Boltzmann equation in PET-OMat, on a structure that the potential relaxed and DFT didn't, with V's mass set to 24.3 run on VMgO2 [P4/mmm], temperature: 300, mass of: V, mass: 24.3 finished: relative coherence contribution to the lattice thermal conductivity at 300 K (BTE, machine-learned potential, mass of one element modified) = 1.05 %, four-phonon scattering fraction for heat-carrying phonons at 300 K (BTE, MLIP, one element's mass changed) = 17.6 %, mean free path Λ50 at which the normalized cumulative κ_lat reaches 0.5 (BTE with an ML potential, one element's mass modified, T = 300 K) = 28.3 nm, phonon BTE thermal conductivity in the a direction at 300 K from an ML potential with a modified mass for one atomic species = 31.91 W/mK, b-axis lattice thermal conductivity κ_lat at 300 K with mass substitution on one element (machine-learned interatomic potential, phonon BTE) = 31.91 W/mK, lattice thermal conductivity along the c axis at 300 K (BTE, machine-learning potential) with the atomic mass of one element changed = 26.20 W/mK
DFT (r2SCAN) run on manganese silicon nitride [Pmc21] finished: largest atom-resolved magnetic moment = 3.75 μB, magnetization = 0.00 T, energetic preference for ferromagnetism over the lowest-lying alternative ordering = -369 meV per magnetic atom
Boltzmann equation in r2SCAN+rVV10, with Tl's mass set to 114.8 run on Nd4TlRb3Te8 [R-3m], temperature: 300, mass of: Tl, mass: 114.8 finished: r2SCAN Boltzmann-transport lattice thermal conductivity κ_lat at 300 K, averaged over x, y and z, with the mass of one element artificially changed = 1.13 W/mK, largest eigenvalue of κ_lat (r2SCAN, phonon BTE, T = 300 K, one element's mass altered) = 1.20 W/mK, r2SCAN BTE phonon thermal conductivity κph in the direction of poorest heat conduction at 300 K, with one element assigned a different mass = 0.98 W/mK, lattice thermal conductivity anisotropy κ_max/κ_min at 300 K with one element's mass changed (BTE, r2SCAN) = 1.22, isotopically pure average lattice thermal conductivity at 300 K (r2SCAN, BTE, one element's mass changed) = 1.14 W/mK, average phonon linewidth-to-frequency ratio at 300 K from the r2SCAN Boltzmann transport equation with the mass of one element modified = 2.93 %
Meep, on r2SCAN+rVV10 with the gap of HSE06 run on bismuth oxytelluride [I4/mmm] finished: 248 nm extinction ratio as a wire-grid polarizer = 31.6 dB, wire-grid polarizer transmittance at 248 nm = 50 %
DFT (r2SCAN) run on Mo2TaSi6(107) surface [I4/mmm] finished: specific surface energy = 2.30 J/m²
perturbation theory (r2SCAN) run on AcAs [Fm-3m], temperature: 600, bands: hse06, carriers: electrons, doping: 19 finished: clamped-ion permittivity ε∞ used for AMSET transport calculations = 13.9
DFT (r2SCAN) run on AuCu3-type Sn3Y finished: phonon-limited resistivity at 300 K along the most conductive direction (r2SCAN) = 27.58 uOhm cm, maximum-to-minimum directional resistivity ratio from the r²SCAN functional = 1.00, Ziman resistivity ρe-ph at T = 77 K (r²SCAN) = 6.29 uOhm cm, r2SCAN phonon-limited TCR at 300 K = 0.339 % per K, electron transport lifetime τtr at 300 K (Drude model, r2SCAN) = 3.0 fs, intraband plasma energy at the r2SCAN level = 7.71 eV
DFT (r2SCAN) run on Al2HfSi(101) surface [I4/mmm] finished: specific surface energy = 1.47 J/m²
DFT (r2SCAN) run on Ga3ZnCa4 [Pmm2] finished: volume per atom = 25.8 Å3/atom
r2SCAN+rVV10, for the best-conducting or the mean polarisation run on Ca2HfN2 [R-3m] finished: energy of the lowest-lying plasmon mode for the most conducting or the mean polarization = 2.29 eV
hybrid DFT (HSE06) run on monoclinic lanthanum tantalate [P21/c] finished: theoretical smallest direct gap = 5.24 eV, theoretical band gap with SOC = 5.08 eV, density = 7.79 g/cc, energy relative to competing phases = -54 meV atom⁻¹
DFT (r2SCAN) run on TaHfN2 [R-3m] finished: net magnetization = 0.00 μB per atom
DFT (r2SCAN) run on AlWSi [P3112] finished: volume per atom = 14.2 Å3/atom
DFT (r2SCAN) run on Sr18PdTi6Ge2O36 [Fmmm] (remark: without LO-TO splitting) finished: maximum zone-center phonon frequency (no LO-TO splitting) = 815 cm-1
r2SCAN+rVV10 run on chalcopyrite InGaP2 [I-42d], (110) surface finished: ionisation energy = 5.50 eV
DFT (r2SCAN) run on SnBeO3 [Cmcm] finished: net magnetization = 0.00 μB per atom